DFT results

## a-SiO2 (4.1 OH/nm²), S atom (in a molecule with no bond to the surface; bonded to H and C; accepting 2 H bonds from O) of intact adsorbed HexSH, at a coverage of 0.69/nm²
r²SCAN ΔSCF on r²SCAN+rVV10 geometries results
remark: its lab check passed, but had no case like this; one small patch, and a learned potential made the glass; the surface is metastable, as it has a lower form
S 2p3/2 core-level binding energy (CLBE, from the surface's pre-adsorption vacuum level, aligned to one measured peak): 169.17 eV

## gaseous PH3⁺, doublet, cation of: phosphine
ωB97X-D3(BJ) results
zero-point vibrational energy: 0.652 eV

## bare Mo(110), reaction Ru(PhEt)(Et-chd) → C16H21Ru* + H* (by C-H scission; Ru(PhEt)(Et-chd) = (1-ethyl-1,4-cyclohexadiene)(ethylbenzene)ruthenium), 1.12 nm² cell, gas at 10 Pa
transition-state theory on r²SCAN+rVV10 results
remark: this method missed its lab check on sticking probabilities; crowded by its periodic images; the adsorbed molecule has a nearly broken bond
Arrhenius activation energy for reaction from the adsorbed state (250 °C): 0.36 eV
log10 of the frequency factor for reaction of the adsorbed molecule in s⁻¹ at 250 °C: 13.8
log10 of the surface reaction rate constant relative to the adsorbed state, k in s⁻¹, T = 250 °C: 10.3

## zinc blende ZnTe, molybdenum interstitial defect
HSE06 hybrid DFT results
remark: a lower state may be missing; this method missed its lab check
q_min (lowest stable charge state): 0.00 e

## Al2O3 on cation-terminated In0.5Ga0.5As(001), O atom (bonded to 3 Al at 1.78 to 1.91 Å; 2.8 Å from the defect's centre; 4.1 Å into the amorphous Al2O3 from the interface) at an O vacancy (charge +2; 5.8 Å into the amorphous Al2O3 from the interface) in a stack
r²SCAN ΔSCF on HSE06 geometries results
remark: atoms' shifts narrowly missed their lab check; one small model of the interface; the alloy is an ordered stand-in; atoms move off their sites
O 1s core-level shift relative to the same atom in the defect-free structure: 0.20 eV

## thermal atomic layer deposition of RuAl from Ru3(CO)12, followed by Al(CH3)3 and then H2, on the Al-terminated RuAl(100) surface, doses: 10 Pa for 2 s then 100 Pa for 10 s then 100 Pa for 10 s, with 5 s purges
a mean-field microkinetic model on r²SCAN+rVV10//rev-vdW-DF2 (worse than guessing on published processes) results
remark: this model missed its lab check; growth from the precursor alone may be false; the model has no sink for the precursor's carbon, so any that stays limits growth; no growth of RuAl, with solid C favoured; that may be false, as this functional puts deposition too far uphill; the co-reactant alone keeps depositing its own metal
net GPC (Al, 300 °C): 0.00 atoms/nm²
net GPC (Ru, 300 °C): 0.00 atoms/nm²

## a single Cu adatom on Cu(111) with Ge in a quarter of its top layer
transition-state theory on PBEsol with r²SCAN+rVV10's prefactor results
remark: not checked against measurements; the added element's arrangement is assumed
adatom hop rate per path along the easy diffusion direction at 25 °C: 1.3e+10 s⁻¹
adatom hop rate per path along the easy diffusion direction at 100 °C: 3.5e+10 s⁻¹

## gas-phase dissociative ionization e⁻ + Zr(allyl)Cl3 → Zr(allyl)Cl2 + Cl⁺ + 2 e⁻
r²SCAN-D4//ωB97X-D3(BJ) results
remark: not checked against measurements
Eth (thermochemical, 0 K): 17.45 eV